Task: estimate the DFT (r2SCAN) result for a neutral vacancy on the In sublattice (4-fold site) in ScIn2S4 (space group Imma, No. 74) (supercell of 28 atoms).
Answer: average outward breathing displacement of the defect's nearest neighbours 0.007 Å and maximum atomic displacement in the host lattice 0.134 Å

Task: estimate the B1WC result for RuSi7Ge8 (space group Cm) (close pair) (remark: doubtful: it includes the strain energy of another functional's geometry).
Answer: E(pair) − E(isolated defects) 0.221 eV

Task: estimate the DFT (LDA) result for CsLiSeO4(110) (space group F-43m, No. 216) (t_film = 14.4 Å).
Answer: ionization potential 6.8 eV

Q: What does hybrid DFT (HSE06) give for MnSn4Te5(110) (space group I4, No. 79) (t_film = 13.8 Å) (remark: not the ground state)?
A: The ionization potential is 4.5 eV.

Q: What does DFT (r2SCAN) give for LaTlSeTe (space group R3m, No. 160)?
A: The direction-averaged hole mass mh (harmonic mean) is 0.327 m_e.

Task: estimate the r2SCAN+SOC result for neutral He at an interstitial site in Sr3Si5 (space group P31m, No. 157) (24-atom supercell, referenced to the pure elements) (remark: doubtful: it includes the strain energy of another functional's geometry).
Answer: defect formation energy 0.4 eV

Task: estimate the PET-OMat-S (machine-learned potential) result for a Sb substitutional on S (site 1 of 4) in 6R-tantalum disulfide (1/16 substitution) (remark: doubtful: it includes the strain energy of another functional's geometry).
Answer: substitution energy 2.0 eV

Task: estimate the r2SCAN+rVV10 result for the neutral Zr self-interstitial in ScZrCoGe2 (space group C2/m, No. 12) (30-atom supercell, referenced to the pure elements) (remark: doubtful: it includes the strain energy of another functional's geometry).
Answer: defect formation energy 4.0 eV